Relaxed structures from a DFT study of interstitial Al at the C core of the 90° Shockley partial in SiC (F-43m)

They can include metastable forms and reference structures, such as a clean host or a free molecule. Learned potentials proposed many of the starting structures, and made any amorphous part.

The defect in the dipole's cell (AlC288Si288, charge +2, net moment 1 μB), relaxed in r2SCAN:
577
Lattice="15.0888 -15.1411 0.0158 16.9147 15.1411 -0.0209 0 0 12.3218" pbc="T T T"
Si 17.462 -12.287 0.011
C 12.056 -10.415 0.009
Si 13.844 -9.778 0.009
C 8.449 -7.869 0.016
C 13.823 -7.886 0.007
Si 15.609 -7.26 0.007
C 15.64 -5.371 0.007
C 20.925 -5.386 0.009
Si 22.697 -4.803 0.027
Si 6.603 -4.687 0.011
Si 17.422 -4.75 0.006
C 17.521 -2.86 0.005
C 22.748 -2.899 0.032
C 27.85 -2.921 0.01
C 6.526 -2.801 0.006
C 12.193 -2.824 0.001
Si 19.302 -2.262 0.004
Si 2.877 -2.194 0.011
Si 14.027 -2.202 0.004
C 2.616 -0.309 0.032
C 14.289 -0.318 0.005
Si 21.338 0.183 0.05
Si 0.815 0.32 0.004
Si 6.052 0.361 0.017
C 16.279 2.206 0
C 27.262 2.155 0
Si 18.066 2.846 0.001
Si 29.058 2.834 -0.009
Si 12.824 2.897 0.001
C 18.158 4.732 0
C 23.557 4.729 0.038
C 12.87 4.763 0.006
Si 14.63 5.376 0.004
Si 19.943 5.367 0.01
Si 25.376 5.364 0.01
C 9.342 7.241 -0.002
C 14.639 7.253 0.007
C 19.971 7.256 0.003
Si 11.105 7.848 0.02
Si 16.401 7.887 0
Si 21.756 7.903 0.009
C 11.082 9.717 0.048
C 16.365 9.773 -0.004
C 21.733 9.796 -0.004
Si 12.833 10.347 0.008
Si 18.13 10.41 -0.007
C 18.032 12.297 -0.015
Si 14.48 12.901 -0.016
Si 10.913 0.5 0.139
Si 24.522 -2.34 0.179
Si 23.607 2.871 0.169
C 25.071 -0.498 0.626
Si 8.814 0.505 1.167
C 26.602 -0.496 1.322
C 9.411 -2.731 1.449
C 13.052 -12.937 1.545
Si 14.821 -12.295 1.549
C 14.74 -10.408 1.548
C 20.033 -10.369 1.531
Si 16.51 -9.775 1.548
C 11.133 -7.883 1.547
C 16.491 -7.889 1.546
C 21.777 -7.885 1.54
Si 12.935 -7.252 1.549
Si 18.261 -7.259 1.546
C 12.966 -5.354 1.548
C 18.288 -5.377 1.546
C 7.552 -5.292 1.547
Si 9.371 -4.655 1.509
Si 14.769 -4.734 1.548
C 20.139 -2.882 1.546
Si 11.337 -2.151 1.528
Si 16.68 -2.216 1.546
C 22.161 -0.409 1.527
C 16.917 -0.325 1.533
Si 18.713 0.303 1.53
Si 30.185 0.311 1.515
C 3.262 2.227 1.533
C 13.65 2.218 1.542
C 18.966 2.19 1.523
C 8.45 2.319 1.467
Si 15.423 2.848 1.543
Si 4.985 2.901 1.517
Si 10.202 2.945 1.526
C 15.499 4.734 1.543
C 20.858 4.705 1.535
C 26.251 4.674 1.539
C 10.222 4.795 1.539
Si 6.699 5.397 1.509
Si 11.991 5.378 1.546
Si 17.273 5.369 1.542
C 17.294 7.258 1.541
Si 13.75 7.869 1.548
Si 19.071 7.895 1.542
C 19.043 9.787 1.536
Si 15.466 10.392 1.538
Si 20.822 10.437 1.536
C 15.373 12.278 1.525
Si 17.114 12.928 1.524
C 16.891 14.82 1.519
Si 11.145 -9.794 1.553
Si 23.547 -7.301 1.552
Si 7.55 -7.216 1.561
C 23.543 -5.447 1.562
Si 20.059 -4.771 1.551
Si 25.293 -4.846 1.628
C 3.825 -2.811 1.555
C 14.872 -2.842 1.55
Si 21.91 -2.308 1.574
Si 26.973 -2.337 1.559
Si 5.612 -2.141 1.569
C 5.337 -0.257 1.614
C 11.755 -0.3 1.59
Si 3.483 0.343 1.564
Si 13.496 0.326 1.561
Si 26.298 2.745 1.561
Si 20.78 2.812 1.555
Si 22.653 5.363 1.586
C 11.991 7.244 1.557
C 22.668 7.266 1.551
C 13.716 9.747 1.55
C 25.264 -2.995 1.718
C 24.397 2.119 1.677
Si 23.914 0.235 1.879
C 9.092 -0.276 2.893
Si 8.602 -2.102 3.022
C 29.282 -0.337 3.012
Si 21.32 0.26 3.048
Si 27.417 0.265 2.97
Si 7.58 2.945 3.015
C 7.582 4.8 3.043
C 15.716 -12.928 3.088
Si 17.469 -12.288 3.092
C 12.055 -10.421 3.088
C 17.397 -10.405 3.087
Si 13.842 -9.78 3.088
Si 19.152 -9.765 3.082
C 8.445 -7.878 3.095
C 13.825 -7.888 3.086
C 19.132 -7.892 3.084
Si 15.61 -7.259 3.086
Si 20.895 -7.282 3.082
Si 10.243 -7.223 3.084
C 15.644 -5.37 3.086
C 20.903 -5.422 3.088
C 10.258 -5.3 3.071
Si 22.668 -4.859 3.098
Si 12.082 -4.703 3.088
Si 17.426 -4.744 3.086
Si 6.654 -4.629 3.094
C 22.677 -3.028 3.098
C 17.528 -2.854 3.083
C 27.85 -2.905 3.104
C 12.163 -2.806 3.097
C 6.647 -2.667 3.092
Si 2.869 -2.196 3.089
Si 14.018 -2.195 3.093
Si 19.311 -2.237 3.085
C 2.625 -0.307 3.087
C 14.291 -0.311 3.115
C 19.536 -0.343 3.063
Si 0.828 0.322 3.071
Si 10.863 0.346 3.092
Si 16.089 0.319 3.093
C 11.017 2.237 3.061
C 16.29 2.208 3.078
C 21.664 2.151 3.092
C 27.252 2.165 3.066
C 5.824 2.351 3.069
Si 18.082 2.841 3.078
Si 29.046 2.824 3.061
Si 12.791 2.853 3.078
C 12.849 4.735 3.085
C 18.165 4.732 3.078
C 23.55 4.69 3.129
Si 25.36 5.342 3.088
Si 9.344 5.396 3.075
Si 14.619 5.361 3.083
Si 19.955 5.362 3.085
C 14.632 7.242 3.086
C 9.34 7.251 3.084
C 19.981 7.263 3.078
Si 11.109 7.843 3.104
Si 16.397 7.881 3.082
Si 21.771 7.919 3.087
C 11.092 9.7 3.131
C 16.362 9.768 3.077
C 21.763 9.835 3.076
Si 12.83 10.353 3.096
Si 18.126 10.406 3.074
C 18.027 12.294 3.065
Si 14.471 12.913 3.057
Si 6.016 0.501 3.216
Si 23.536 2.774 3.202
Si 24.356 -2.355 3.27
C 23.841 -0.509 3.729
Si 8.107 0.511 4.252
C 22.306 -0.508 4.411
C 26.735 -0.379 4.549
C 13.044 -12.939 4.621
Si 14.817 -12.3 4.627
C 14.738 -10.411 4.628
C 20.031 -10.366 4.631
Si 11.159 -9.773 4.628
Si 16.509 -9.776 4.627
C 11.143 -7.871 4.622
C 16.49 -7.89 4.627
C 21.779 -7.883 4.623
Si 18.259 -7.261 4.624
Si 23.548 -7.292 4.639
Si 7.547 -7.22 4.636
Si 12.94 -7.246 4.625
C 12.972 -5.353 4.622
C 18.286 -5.38 4.626
C 23.546 -5.433 4.647
C 7.551 -5.296 4.632
Si 20.056 -4.776 4.625
Si 9.367 -4.658 4.623
Si 14.774 -4.733 4.625
C 20.132 -2.898 4.624
C 3.807 -2.829 4.623
C 14.882 -2.844 4.626
C 9.403 -2.733 4.62
Si 21.899 -2.34 4.615
Si 26.964 -2.276 4.633
Si 16.689 -2.211 4.624
Si 5.577 -2.142 4.628
C 16.933 -0.323 4.624
Si 3.421 0.335 4.647
Si 13.43 0.338 4.649
Si 18.726 0.31 4.608
Si 30.162 0.309 4.571
C 3.255 2.227 4.622
C 13.64 2.22 4.622
C 18.953 2.201 4.618
C 8.44 2.32 4.55
Si 15.424 2.845 4.619
Si 20.768 2.825 4.62
Si 26.35 2.818 4.633
Si 4.981 2.907 4.62
Si 10.195 2.9 4.599
C 15.498 4.732 4.622
C 20.845 4.72 4.626
C 26.284 4.717 4.619
C 10.218 4.767 4.61
Si 6.7 5.395 4.595
Si 11.985 5.368 4.627
Si 17.275 5.365 4.62
Si 22.647 5.358 4.644
C 11.989 7.236 4.64
C 17.293 7.253 4.62
C 22.666 7.267 4.629
Si 13.749 7.864 4.628
Si 19.07 7.887 4.62
C 13.718 9.74 4.629
C 19.04 9.778 4.614
Si 15.465 10.394 4.616
Si 20.815 10.428 4.613
C 15.371 12.284 4.603
Si 17.114 12.93 4.602
C 16.891 14.823 4.584
Si 25.302 -4.832 4.685
C 25.278 -2.972 4.741
Si 11.294 -2.153 4.652
C 5.164 -0.282 4.682
C 11.573 -0.269 4.696
C 24.563 2.146 4.734
Si 24.995 0.262 4.945
C 7.826 -0.283 5.962
Si 21.503 0.253 6.031
Si 8.321 -2.134 6.093
C 19.63 -0.343 6.105
C 29.363 -0.34 6.125
Si 27.577 0.264 6.079
C 21.699 2.153 6.137
C 5.876 2.255 6.145
Si 29.059 2.835 6.15
Si 7.59 2.932 6.103
C 7.581 4.789 6.129
Si 9.346 5.383 6.149
C 18.032 12.297 6.146
Si 14.476 12.905 6.143
C 15.71 -12.928 6.17
Si 17.462 -12.287 6.173
C 12.06 -10.412 6.168
C 17.397 -10.4 6.169
Si 13.845 -9.776 6.169
Si 19.15 -9.747 6.163
C 8.447 -7.873 6.176
C 13.826 -7.883 6.167
C 19.138 -7.873 6.164
Si 15.611 -7.257 6.167
Si 20.906 -7.263 6.163
Si 10.248 -7.232 6.163
C 15.644 -5.367 6.167
C 20.927 -5.386 6.168
C 10.274 -5.325 6.151
Si 22.698 -4.8 6.183
Si 6.603 -4.687 6.171
Si 12.092 -4.713 6.162
Si 17.429 -4.742 6.165
C 17.534 -2.85 6.164
C 22.753 -2.908 6.184
C 27.846 -2.917 6.169
C 6.526 -2.8 6.167
C 12.194 -2.824 6.162
Si 2.877 -2.194 6.172
Si 14.028 -2.201 6.164
Si 19.325 -2.232 6.153
C 2.616 -0.309 6.193
C 14.289 -0.316 6.165
Si 0.816 0.321 6.165
Si 16.08 0.318 6.151
Si 6.052 0.362 6.178
C 16.284 2.207 6.162
C 27.277 2.162 6.158
C 11.073 2.346 6.154
Si 18.079 2.844 6.154
Si 23.546 2.778 6.192
Si 12.825 2.897 6.162
C 18.159 4.731 6.164
C 23.554 4.695 6.183
C 12.87 4.764 6.167
Si 25.362 5.35 6.158
Si 14.631 5.376 6.164
Si 19.949 5.356 6.162
C 9.342 7.241 6.16
C 14.639 7.253 6.167
C 19.972 7.251 6.165
Si 11.105 7.848 6.182
Si 16.402 7.887 6.161
Si 21.755 7.904 6.162
C 11.083 9.716 6.21
C 16.366 9.773 6.157
C 21.732 9.797 6.155
Si 12.831 10.351 6.167
Si 18.13 10.409 6.153
Si 24.52 -2.329 6.327
Si 10.912 0.5 6.3
C 25.059 -0.497 6.762
Si 8.814 0.505 7.328
C 26.592 -0.492 7.475
C 9.411 -2.729 7.61
C 22.175 -0.396 7.631
Si 18.727 0.302 7.645
C 8.45 2.319 7.628
C 13.053 -12.936 7.706
Si 14.822 -12.295 7.711
C 14.74 -10.408 7.709
C 20.033 -10.369 7.692
Si 11.149 -9.791 7.708
Si 16.511 -9.774 7.708
C 11.135 -7.881 7.707
C 16.492 -7.888 7.707
C 21.777 -7.884 7.7
Si 12.937 -7.25 7.708
Si 18.262 -7.258 7.705
Si 23.547 -7.3 7.713
Si 7.552 -7.212 7.715
C 12.967 -5.352 7.709
C 18.29 -5.375 7.706
C 23.542 -5.445 7.723
C 7.553 -5.289 7.708
Si 20.061 -4.768 7.706
Si 9.372 -4.653 7.668
Si 14.771 -4.733 7.707
C 20.144 -2.878 7.702
C 3.825 -2.811 7.716
C 14.874 -2.841 7.71
Si 21.916 -2.301 7.705
Si 26.972 -2.333 7.713
Si 11.337 -2.15 7.688
Si 16.684 -2.215 7.699
Si 5.612 -2.141 7.729
C 16.923 -0.324 7.686
Si 3.484 0.343 7.725
Si 13.496 0.326 7.72
Si 30.183 0.311 7.669
C 3.262 2.227 7.694
C 13.65 2.218 7.703
C 18.971 2.192 7.697
Si 26.307 2.749 7.693
Si 15.423 2.849 7.701
Si 20.788 2.806 7.667
Si 4.985 2.902 7.678
Si 10.201 2.945 7.686
C 15.499 4.735 7.704
C 20.86 4.703 7.711
C 26.255 4.679 7.695
C 10.222 4.795 7.701
Si 6.699 5.398 7.67
Si 11.991 5.378 7.707
Si 17.273 5.37 7.701
Si 22.651 5.375 7.7
C 11.991 7.243 7.719
C 17.294 7.258 7.702
C 22.669 7.273 7.704
Si 13.75 7.869 7.708
Si 19.071 7.895 7.7
C 13.716 9.747 7.709
C 19.043 9.787 7.697
Si 15.466 10.392 7.697
Si 20.822 10.437 7.695
C 15.373 12.279 7.684
Si 17.113 12.929 7.684
C 16.889 14.82 7.679
Si 25.293 -4.846 7.786
C 5.337 -0.256 7.775
C 11.755 -0.3 7.751
C 24.407 2.125 7.782
C 25.263 -2.992 7.874
Si 23.917 0.249 7.989
C 9.092 -0.276 9.055
Si 21.237 0.179 9.083
Si 27.422 0.259 9.111
C 15.716 -12.928 9.249
C 12.053 -10.422 9.248
C 17.397 -10.405 9.248
Si 13.843 -9.781 9.248
Si 19.152 -9.765 9.243
C 13.824 -7.889 9.247
C 19.133 -7.891 9.245
Si 15.609 -7.261 9.247
Si 20.895 -7.281 9.242
Si 10.25 -7.214 9.243
C 15.642 -5.373 9.246
C 20.903 -5.417 9.248
C 10.262 -5.295 9.232
Si 12.084 -4.701 9.248
Si 17.423 -4.749 9.245
C 17.521 -2.862 9.243
Si 19.299 -2.258 9.236
Si 2.869 -2.196 9.249
Si 8.603 -2.101 9.182
C 19.496 -0.363 9.213
C 2.625 -0.307 9.248
C 29.283 -0.338 9.169
Si 0.828 0.322 9.23
Si 16.09 0.318 9.246
C 11.017 2.237 9.222
C 16.286 2.207 9.239
C 27.24 2.16 9.221
C 5.824 2.351 9.23
Si 18.071 2.843 9.227
Si 29.048 2.823 9.22
Si 7.58 2.946 9.176
Si 12.79 2.853 9.238
Si 23.629 2.948 9.203
C 12.849 4.734 9.246
C 18.165 4.733 9.24
C 7.582 4.801 9.204
Si 9.344 5.396 9.236
Si 14.619 5.361 9.244
Si 19.952 5.373 9.236
Si 25.391 5.376 9.237
C 14.632 7.243 9.247
C 9.34 7.252 9.245
C 19.981 7.267 9.24
Si 16.397 7.882 9.242
Si 21.772 7.92 9.243
C 16.362 9.769 9.238
C 21.765 9.835 9.236
Si 18.126 10.407 9.234
C 18.027 12.295 9.225
Si 14.473 12.912 9.215
Si 17.469 -12.288 9.253
C 8.454 -7.862 9.256
Si 22.668 -4.857 9.255
Si 6.655 -4.628 9.254
C 22.674 -3.013 9.256
C 27.852 -2.907 9.26
C 12.164 -2.805 9.258
C 6.647 -2.667 9.253
Si 14.019 -2.195 9.252
C 14.293 -0.311 9.274
Si 10.864 0.347 9.253
C 21.682 2.139 9.286
C 23.565 4.77 9.271
Si 11.109 7.843 9.264
C 11.091 9.701 9.292
Si 12.832 10.35 9.254
Si 24.363 -2.373 9.418
Si 6.016 0.501 9.377
C 23.852 -0.487 9.9
Si 8.107 0.511 10.413
C 22.243 -0.538 10.538
C 26.774 -0.396 10.706
Si 30.164 0.307 10.73
Al 22.778 1.296 10.726
C 8.44 2.32 10.711
C 16.891 14.822 10.744
C 13.04 -12.941 10.782
Si 14.817 -12.301 10.788
C 14.736 -10.412 10.789
C 20.031 -10.366 10.792
Si 11.164 -9.774 10.79
Si 16.508 -9.778 10.788
C 11.142 -7.872 10.783
C 16.488 -7.892 10.788
C 21.779 -7.882 10.783
Si 18.258 -7.264 10.785
Si 23.548 -7.29 10.8
Si 7.552 -7.213 10.798
Si 12.941 -7.248 10.786
C 12.971 -5.354 10.783
C 18.282 -5.383 10.787
C 23.544 -5.427 10.808
C 7.552 -5.294 10.793
Si 20.052 -4.786 10.788
Si 25.302 -4.834 10.846
Si 9.369 -4.656 10.784
Si 14.772 -4.736 10.786
C 20.121 -2.9 10.788
C 3.808 -2.83 10.784
C 14.879 -2.847 10.786
C 9.404 -2.732 10.781
Si 21.886 -2.383 10.787
Si 26.978 -2.297 10.793
Si 11.295 -2.153 10.813
Si 16.682 -2.218 10.784
Si 5.577 -2.142 10.79
C 5.164 -0.283 10.843
C 16.925 -0.328 10.784
Si 3.421 0.335 10.807
Si 13.431 0.337 10.809
Si 18.702 0.304 10.762
C 3.255 2.227 10.783
C 13.638 2.219 10.783
C 18.936 2.196 10.777
Si 15.419 2.845 10.779
Si 26.38 2.818 10.787
Si 4.981 2.907 10.781
Si 10.196 2.9 10.76
Si 20.693 2.875 10.784
C 15.497 4.732 10.783
C 20.847 4.734 10.787
C 26.276 4.712 10.78
C 10.218 4.767 10.771
Si 6.7 5.396 10.755
Si 11.985 5.368 10.788
Si 17.273 5.367 10.78
Si 22.647 5.377 10.812
C 11.989 7.236 10.8
C 17.293 7.254 10.781
C 22.669 7.273 10.792
Si 13.75 7.863 10.789
Si 19.069 7.891 10.781
C 13.718 9.74 10.789
C 19.039 9.78 10.774
Si 15.466 10.393 10.777
Si 20.816 10.428 10.775
C 15.371 12.284 10.763
Si 17.115 12.93 10.762
C 25.277 -2.964 10.901
C 11.575 -0.269 10.856
C 24.525 2.163 10.921
Si 25.086 0.187 11.159
C 7.826 -0.283 12.122
C 15.71 -12.929 12.331
C 17.396 -10.401 12.33
Si 19.15 -9.748 12.325
C 19.137 -7.874 12.326
Si 20.906 -7.264 12.325
Si 10.251 -7.229 12.326
C 10.274 -5.324 12.312
Si 12.092 -4.714 12.324
Si 8.321 -2.134 12.255
C 19.565 -0.367 12.281
C 29.373 -0.342 12.289
Si 16.077 0.317 12.316
Si 27.597 0.258 12.257
C 21.703 2.12 12.259
C 5.876 2.256 12.306
C 11.073 2.345 12.315
Si 7.59 2.932 12.264
C 7.581 4.789 12.29
Si 9.346 5.383 12.31
